DFT results

compound & symmetry & case & method & remark & result & measured \\
\hline
B₃InP₂As₂ & P1 & - & PBE & doubtful: the average over energy may be far from the value at the Fermi level itself, and can even change the other way & density of states within about 0.4 eV of the Fermi level 0.121 states/eV per atom & - \\
Au-Cu-Sn compound Au₅CuSn₆ & P3̄m1 & - & PBE+D3(BJ) & - & density of states within about 0.4 eV of the Fermi level 0.329 states/eV per atom & - \\
zirconium titanium silicide ZrTiSi₄ & Pm & - & revPBE & - & density of states within about 0.4 eV of the Fermi level 0.278 states/eV per atom & - \\
La-In compound LaIn₃ & Pm3̄m & neutral La-site vacancy, simulation box of 32 atoms & PBE & - & density of states within about 0.4 eV of the Fermi level 0.572 states/eV per atom & - \\
titanium niobium molybdenum nitride Ti₂NbMoN₄ & P3̄m1 & substitutional Sb on the Mo site, 1 out of 4 & r2SCAN & - & density of states within about 0.4 eV of the Fermi level 0.526 states/eV per atom & - \\
HfZr2N3 & P-3m1 & O substituting for N (site 4 of 4), 1 in 18 & r2SCAN & - & density of states within about 0.4 eV of the Fermi level 0.261 states/eV per atom & - \\
platinum indium phosphide Pt₅InP & P4/mmm & substitutional Ag on the In site, 1 out of 4 & PBEsol & - & density of states within about 0.4 eV of the Fermi level 0.339 states/eV per atom & - \\
L12 FePt₃ & - & - & PBEsol & - & density of states within about 0.4 eV of the Fermi level 1.085 states/eV per atom; spin polarisation near the Fermi level -40.03 %; largest spin moment on one atom 3.263 μB & ordered moment 3.3 μB (Cu3Au type, for Fe, 0 K, saturation moment) \\
CaCo2As2 & I4/mmm & Cu substituting for Co, 1 in 10 & PBEsol & - & density of states within about 0.4 eV of the Fermi level 0.662 states/eV per atom; spin polarisation near the Fermi level -1.63 %; net spin moment of the cell 5.316 μB; largest spin moment on one atom 0.607 μB & - \\
zirconium tungsten molybdenum nitride Zr₃WMo₂N₆ & R3 & substitutional Hf on the Zr site (site 2 of 3), with 11.1% hafnium & PBEsol & - & density of states within about 0.4 eV of the Fermi level 0.262 states/eV per atom & - \\
MgTiCo6C2 & P4/mmm & neutral Ti-on-Co antisite (site 1 of 3), 40-atom cell & PBEsol & - & density of states within about 0.4 eV of the Fermi level 0.729 states/eV per atom & - \\
Ni3Fe & I4/mmm & neutral Ni vacancy (site 1 of 2), 32-atom cell & LAK & - & density of states within about 0.4 eV of the Fermi level 0.632 states/eV per atom; spin polarisation near the Fermi level -64.32 %; net spin moment of the cell 40.67 μB; largest spin moment on one atom 3.204 μB & - \\
silver tantalum sulfide AgTaS₃ & Cmcm & neutral antisite Ag on the Ta sublattice, simulation box of 30 atoms & r2SCAN & - & density of states within about 0.4 eV of the Fermi level 0.201 states/eV per atom & - \\
tantalum mononitride (TaN) & P6̄m2 & substitutional Hf on the Ta site, 5.56% Hf-doped, under -2.4% (0001) epitaxial strain & PBEsol & - & density of states within about 0.4 eV of the Fermi level 0.133 states/eV per atom & - \\
rock-salt hafnium mononitride & Fm3̄m & substitutional C on the N site, 1 out of 16 & LDA & - & density of states within about 0.4 eV of the Fermi level 0.291 states/eV per atom & - \\
W3GeSi5 & Fmm2 & - & PBEsol & - & density of states within about 0.4 eV of the Fermi level 0.147 states/eV per atom & - \\
SrAg2Sn2 & I4/mmm & neutral Sr-on-Sn antisite, 25-atom cell & PBE & - & density of states within about 0.4 eV of the Fermi level 0.350 states/eV per atom & - \\
1T-platinum(IV) selenide & - & neutral H interstitial, simulation box of 27 atoms & optB88-vdW & - & density of states within about 0.4 eV of the Fermi level 0.264 states/eV per atom & - \\
GeC₂Si₅ & Amm2 & - & WC & - & density of states within about 0.4 eV of the Fermi level 0.167 states/eV per atom & - \\
tantalum tungsten nitride TaW₂N₃ & R32 & substitutional Bi on the Ta site, +2% (0001) epitaxial strain, dopant fraction 1/4 & PBEsol & - & density of states within about 0.4 eV of the Fermi level 0.435 states/eV per atom & - \\
NaPt3B & P6/mmm & - & r2SCAN+D3(BJ)-ATM & - & density of states within about 0.4 eV of the Fermi level 0.269 states/eV per atom & - \\
LiB₃C₃ & Amm2 & substitutional Cl on the C site (next to 2 B and 1 C), 1 out of 12 & PBEsol & - & density of states within about 0.4 eV of the Fermi level 0.252 states/eV per atom & - \\
tantalum tungsten nitride TaWN₂ & Pmm2 & substitutional Hf on the W site, doped with 25% Hf, biaxially strained by +1% in the (010) plane ({11-20} in parent hexagonal indices) & PBE & - & density of states within about 0.4 eV of the Fermi level 0.270 states/eV per atom & - \\
tungsten tantalum oxide WTaO₄ & P4̄2₁m & - & r2SCAN+rVV10 & - & density of states within about 0.4 eV of the Fermi level 0.336 states/eV per atom & - \\